formula, case, method, remark, ⟨N_bonds⟩ (molecule–surface) [per molecule], average length of the bonds between the molecule's oxygen and surface zinc [Å]
bare w-ZnO(101̄0), "ordered monolayer of the phosphonic acid C2H7O3P (R-PO(OH)2 → RPO3H* + H*, R = ethyl, H* on a surface anion), Γ = 3.98 molecules nm⁻², 2/cell", rev-vdW-DF2, "a proton has passed between the heads, so the equation gives their average form", 1.5, 1.93